Calculations on FeCr2S2Se2 (C2/m) (+0.8% biaxial strain in the (001) plane) with DFT-PBE yield a maximum distance from Se to its first-shell neighbors of 2.542 Å and a relative change in the (001) interplanar spacing of -0.518 %.
With GW (G₀W₀@PBE), we obtain for rock-salt lithium iodide a calculated lowest direct band-gap energy E_dir of 6.141 eV. Experiment gives it a band gap of 6.1 eV (NaCl structure).
With PET-OMAD-S+D3(BJ) (machine-learned potential), we obtain for ordered AlSb0.5As0.5 (Ima2) an atomic volume of 25 Å3/atom.
Calculations on strontium titanate (P4mm) (at 20 GPa) with r2SCANh yield a calculated band gap E_g of 3.3 eV. Experiment gives SrTiO3 (cubic perovskite, Pm-3m) at ambient pressure a band gap of 3.2 eV.
Calculations on gamma-silicon nitride (+1.6% biaxial strain in the (110) plane, other dimensions held) with HSE06@PBE yield a calculated lowest direct band-gap energy E_dir of 4.465 eV. Experimentally, unstrained Si3N4 (γ, spinel, Fd-3m) has a band gap of 5.05 eV.
Calculations on rock-salt cesium chloride (Fm-3m) (+2% biaxial strain in the (001) plane, other dimensions held) with DFT-PBEsol yield a strain energy per atom of 3.254 meV/atom and a mean in-plane normal stress in the tension-positive convention of 0.670 GPa.
Calculations on SnGaIr2 (P-6m2) with DFT-PBEsol yield a calculated band gap E_g of 0.0 eV.
Calculations on HfMoN2 (P-6) with DFT-PBE yield an electronic density of states near the Fermi level (within about 0.4 eV) of 0.194 states/eV per atom.
With DFT (r2SCAN), we obtain for SnCdSiGeO7 (P1) (remark: doubtful) a directional harmonic mean hole mass ⟨1/m_h*⟩⁻¹ of 2.245 m_e.
Calculations on a free-standing 2D crystal of TiZrHfSe6 (-0.75% biaxial strain in its plane) with RPBE yield a work function Φ of 5.2 eV.
Calculations on ordered CdS0.5Se0.5 (P3m1) (-3.6% biaxial strain in the (0001) plane, other dimensions held) with DFT-PBE yield a lowest zone-centre optic mode frequency (negative when imaginary) of 31.60 1/cm.
With DFT-PBEsol, we obtain for TaHfC2 (R-3m) an electronic density of states near the Fermi level (within about 0.2 eV) of 0.283 states/eV per atom and an average electron speed at the Fermi level of 7.365 10⁵ m/s.
Calculations on IrCoPtSi6 (P3m1) (at 4.5 GPa) with DFT-PBE yield a calculated band gap E_g of 0.0 eV.
With PET-OMat-S (machine-learned potential), we obtain for Os2ScY4Mg (R-3m) an incompressibility of 78 GPa.
With DFT (LDA), we obtain for Sn2Pb2S3Se (R3m) (remark: doubtful: the k-points may have missed a band edge, or a crossing of bands) a calculated lowest direct band-gap energy E_dir of 0.401 eV.
With PET-MAD-S 1.6+D3(BJ) (machine-learned potential), we obtain for ordered AlSe0.75S0.25 (P-6m2) a heat of formation of -0.9 eV atom⁻¹.
Calculations on WSTe (P3m1) with optB88-vdW (remark: without LO-TO splitting) yield an ω_max(Γ) of 330 1/cm.
With rigid-ion Morse (force field), we obtain for SnTiBa2O6 (P4/mmm) (+2% biaxial strain in the (100) plane) an atomic volume of 14 Å3/atom.
With DFT-PBEsol, we obtain for Al2Cu (I4/mmm) (-1% uniaxial strain along [100]) a cell parameter along the c axis of 11.25 Å, a density ρ of 4.576 g/cm^3, a nearest-neighbor distance averaged over all atoms of 2.606 Å, a shortest Al–neighbor distance in the first coordination shell of 2.606 Å, a maximum distance from Al to its first-shell neighbors of 2.908 Å and an average transverse strain of 0.285 %. As measured, unstrained Al2Cu (I4/mcm) has a density of 4.35 g/cm³. As measured, unstrained Al2Cu (θ′ (tetragonal, metastable), I4/mmm) has c = 5.8 Å.
With PET-OMat-S (machine-learned potential), we obtain for CrFe2Ni (P4mm) (remark: without LO-TO splitting) an ω_max(Γ) of 305 1/cm.
Calculations on SnMg2SiO6 (R3) (+1.5% biaxial strain in the (0001) plane) with SevenNet-0 (machine-learned potential) yield a strain energy per atom of 5.576 meV/atom and a mean in-plane normal stress in the tension-positive convention of 5.769 GPa.
Calculations on W2NCl8 (P-1) (+1% biaxial strain in the (001) plane) with rev-vdW-DF2 yield a maximum distance from Cl to its first-shell neighbors of 2.639 Å and a relative change in the (001) interplanar spacing of -0.281 %.
Calculations on InGaAlP3 (P3m1) with PET-OMat-S (machine-learned potential) yield a G_VRH of 39.70 GPa, a Young's modulus (Voigt–Reuss–Hill average) of 100.2 GPa, a single-crystal elastic constant C11 of 125.2 GPa, a single-crystal elastic constant C12 of 46.22 GPa, a single-crystal elastic constant C13 of 34.61 GPa and a single-crystal elastic constant C33 of 150.4 GPa.
With PET-OMat-S (machine-learned potential), we obtain for Bi7Pt4Sb (R3) an incompressibility of 73 GPa.
With TPSS, we obtain for ordered SrGa1.5Al2.5 (P2) an electronic density of states near the Fermi level (within about 0.2 eV) of 0.237 states/eV per atom.
With HSE03, we obtain for scandium tantalate (C2/c) (on the lattice of YTaO4) a calculated lowest direct band-gap energy E_dir of 5.108 eV.
With PW91, we obtain for YGa3 (P63/mmc) (remark: doubtful) an electronic density of states near the Fermi level (within about 0.2 eV) of 0.254 states/eV per atom.
Calculations on a sheet of GeSb2Se2Te2 with hybrid DFT (HSE06) (remark: doubtful: the step to a band edge, which was taken from another method's bands, may not hold here) yield an E_vac − E_CBM of 4.6 eV.
Calculations on AlYSc2N4 (P4/mmm) with DFT-PBEsol yield an atomic volume of 12 Å3/atom.
With DFT-PBE, we obtain for Ta2LiRbO6 (Fm-3m) a m_e* of 0.40 m_e.
With PET-OMat-S (machine-learned potential), we obtain for zinc-blende CdSe (F-43m) (-3% uniaxial strain along [001]) (remark: without LO-TO splitting) an ω_max(Γ) of 158 1/cm. Experimentally, unstrained CdSe (zincblende, F-43m) has a zone-centre TO phonon of 169 cm⁻¹ (300 K).
Calculations on Ni3MgO4 (R-3m) (at 1.5 GPa) with DFT-PBE yield a net spin moment of 0.0 μ_B/atom.